crystal; symmetry; case; method; remark; result
wurtzite zinc oxide; #186; F_i, defects of charge -1 at 1×10²⁰ cm⁻³, no scattering by free electrons or holes, mean over crystal directions; PBEsol (partly with r2SCAN force constants) + T-matrix and Boltzmann transport; "the same calculation in r2SCAN missed its lab check on dopants that give free carriers; the defect's scattering is probably a little low"; lattice thermal conductivity at room temperature with defect scattering from force-constant changes only (defect mass neglected) 36.9 W/m-K
gas-phase reaction TiMe4 + NH3 → TiMe3(NH2) + CH4; -; -; transition-state theory on r2SCAN-D4//PBE0-D3(BJ); "not checked against measurements; the barrier from the reactants' complex may be much higher"; "log10 of the rate per molecule in s⁻¹ at a co-reactant partial pressure of 100 Pa and 200 °C -2.4; log10 of the rate per molecule in s⁻¹ at a co-reactant partial pressure of 100 Pa and 300 °C -1.4; log10 of the rate per molecule in s⁻¹ at a co-reactant partial pressure of 100 Pa and 400 °C -0.7"
polar orthorhombic (Pca21) ZrO2 with Ga on 3.12% of the cation sites and Ta on 3.12% of the cation sites; -; stress-free, one quasi-random Zr30GaTaO64 cell, uniform polarization reversal with the polar and spacer layers swapping roles; HSE06 on r2SCAN+rVV10 geometries; "not checked against measurements; the band's highest image may be no saddle; may be too low, as this method's own top may lie elsewhere; another path to the same state is lower"; energy barrier for polarization reversal 24.7 meV per formula unit
non-crystalline In–Ga–Zn oxide with [In]:[Ga]:[Zn] = 10:1:1; -; "In atom (bonded to 5 O; 3.29 Å from the defect) at an O vacancy holding two H (charge +2; as one H on metal and a hydroxyl; the missing O was bonded to 3 In and 1 Zn; nearest metals In at 1.9 Å, In at 2.3 Å, Zn at 2.6 Å, In at 2.8 Å and In at 3.4 Å)"; HSE06 on r2SCAN geometries; "such values missed their lab check, which had only other elements; a learned potential made the glass"; nuclear quadrupole interaction constant C_Q(¹¹⁵In) 354 MHz
isolated Cu adatom on Mo(110) under 3% biaxial tensile strain; -; -; RPBE; not checked against measurements; Ea for hopping along the fast-diffusion direction 0.219 eV
V_O defect in the TiN(001)–a-Al2O3–TiN(001) sandwich; -; 2.2 Å from the terminating plane of the electrode at interface 1, local bonding 3 Al + 1 Ti, density per area 8.6×10¹³ cm⁻²; DFT-r2SCAN; "one site in one model; includes a wider rearrangement of the stack; only its sign was checked against measurements"; electron Schottky barrier shift (positive if the effective work function rises) 0.05 eV
tetragonal Pt1 Tl2; #140; cell and coordinates from the r²SCAN meta-GGA; DFT-PBEsol; -; "specific Sharvin conductance, (001) plane 0.412 ×10¹⁵ S/m²; specific Sharvin conductance, (100) plane 0.516 ×10¹⁵ S/m²; specific Sharvin conductance, (110) plane 0.489 ×10¹⁵ S/m²; specific Sharvin conductance, (101) plane 0.435 ×10¹⁵ S/m²; specific Sharvin conductance, (111) plane 0.460 ×10¹⁵ S/m²"
bare Ru(0001) compared with β-Si3N4(0001) terminated by 6.0 OH and 6.0 NH groups per nm²; -; initial uptake of tricarbonyl(trimethylenemethane)ruthenium with no inhibitor, precursor pressure at the surface 10 Pa; transition-state theory on rev-vdW-DF2//r2SCAN+rVV10 (no better than guessing on published processes); "this method missed its lab check on sticking probabilities; first steps on ideal surfaces, not a film's selectivity; the slab has a lower form; this approach missed its lab check on selectivity; uptake on Ru(0001) may be too high; uptake on hydroxylated Si3N4 may be too low"; log₁₀ of the uptake selectivity ratio, Ru(0001) over hydroxylated Si3N4, at 150 °C 15.1